Calculated properties

r²SCAN+rVV10 gives CsTlHgCl6 (cesium thallium mercury chloride) [#149] a m_e* (DOS) of 1.1 m₀, an effective conduction band density of states (300 K) of 2.9e+19 cm^-3, a spacing of the two lowest CBs of 1.09 eV, a valence-band hole effective mass of 11 m₀, a hole density-of-states effective mass of 16 m₀ and a hole effective density of states (Nv) at 300 K of 1.6e+21 cm^-3.
hybrid DFT (HSE06) predicts that C5H7N3OS [P-1] has a computed energy band gap of 5.05 eV.